Simulation summary

With r²SCAN+rVV10, we obtain for NiMg (Pm3̄m) a density of states within about 0.2 eV of the Fermi energy of 0.568 states/eV per atom and a ⟨vF⟩ of 4.111 10⁵ m/s.